| crystal | space group | case | theory | remark | result |
|---|---|---|---|---|---|
| HCOOH* → HCO* + OH* on the Mo(110) surface with 2.3 (Cp) nm⁻² preadsorbed | - | surface cell area 1.75 nm² | harmonic transition-state theory on r2SCAN+rVV10//rev-vdW-DF2 | the same calculation in rev-vdW-DF2 missed its lab check on clean surfaces' barriers; any barrier to entering the layer is left out | log10(reaction probability per collision from the gas) at 300 °C, site blocking by the layer ignored 0.0 |
| rock-salt magnesium oxide | - | pair made of magnesium-site boron and magnesium-site titanium, charge 0, spin 3/2, about C1 symmetry, nucleus: O with 4 Mg at 1.97 to 2.08 Å and 1 Ti at 2.08 Å, 2.08 Å from the atom with the most spin | hybrid DFT (HSE06) | a state with opposed spins is lower; the ground state is unsure | smallest-magnitude principal value of the ¹⁷O hyperfine tensor -9.38 MHz; principal component of A(¹⁷O) with the second-largest magnitude -10.2 MHz; principal component of A(¹⁷O) with the largest absolute value -17.9 MHz; A_iso^core(¹⁷O) 1.29 MHz |
| amorphous phase of In-Ga-Zn-O with 3:1:2 cation stoichiometry | - | In atom (bonded to 6 O; 3.86 Å from the defect) at an O vacancy holding one H (charge -1; as H on metal; the missing O was bonded to 1 In and 2 Zn; nearest metals Zn at 1.8 Å, Zn at 2.0 Å, In at 2.1 Å, In at 3.3 Å and Ga at 3.4 Å) | DFT (r2SCAN) | not checked against measurements; a learned potential made the glass; it may ionize in a larger cell; metals trap two of the electrons, and in HSE06 such forms are almost never as stable as charge +1; without the cell's charged background, about 0.2 eV higher per unit of positive charge; with the core hole its sign may differ | ΔEB(In 1s, initial state) with respect to the pristine-film In average 0.20 eV; initial-state chemical shift of the In 1s XPS binding energy from the same atom's defect-free value -0.03 eV |
| reaction 1/3 [CuCl]3(g) + 1/2 SiH4(g) → Cu(s) + 1/2 SiCl2(g) + H2(g) | - | - | rev-vdW-DF2 | this method missed its lab check, putting depositions too far uphill | reaction energy (electronic) -0.33 eV; ΔG at 200 °C with each gas at 1 bar -0.73 eV; ΔG at 300 °C with each gas at 1 bar -0.81 eV; ΔG at 400 °C with each gas at 1 bar -0.88 eV |
| NbAs | I41md | free-standing 0.69 nm thick (100) film, 4 atomic layers, with 2.4 F atoms/nm² adsorbed in an ordered layer on the top face | PBEsol + non-self-consistent spin-orbit coupling on rescaled r2SCAN geometries | a slightly lower magnetic state may exist | N(EF) per atom of the conductor 0.722 states/(eV atom) |
| wurtzite aluminum nitride | - | antisite aluminum on the nitrogen sublattice, total spin moment of 1 μB in the +3 charge state and 0 μB in the +2 charge state, with a metastable structure in the +2 charge state | HISS | one charge is never the lowest (negative U); such values missed their lab check | Eem for electron capture at q = +3 (vertical, if radiative) 2.68 eV; vertical photoionization energy for electron emission from charge state +2 4.49 eV; vertical photoluminescence energy for hole capture at charge +2 2.13 eV; vertical absorption energy for exciting a valence band electron to the defect at charge +3 3.94 eV |
| substitutional In at the Al site 2.1 Å below the Al/Ru-terminated RuAl(110) surface | - | - | rev-vdW-DF2 | - | z(In) − z(top atoms of clean surface) -2.06 Å; In displacement from the ideal lattice site 0.06 Å; shortest In–Ru distance 2.65 Å; shortest In–Al distance 2.98 Å; partial charge on In from Bader analysis 0.46 e; largest host-lattice atomic displacement u_max 0.15 Å |
| reaction Al(N(CH3)2)(acac)* → Al(N(CH3)2)* + acac* on Al-terminated NiAl(100) | - | acac: acetylacetonate | harmonic transition-state theory on rev-vdW-DF2 | this method missed its lab check on barriers | log10 k_fwd (s⁻¹) at 200 °C 3.2; log10 k_fwd (s⁻¹) at 300 °C 5.1; log10 k_fwd (s⁻¹) at 400 °C 6.5; log10 of the reverse rate coefficient in s⁻¹ per surface site at 300 °C, for unit coverages of the reacting species 6.1 |